At the PBEsol level, InGaMgO4 [R3m] shows a calculated direct gap Eg,dir of 2.198 eV.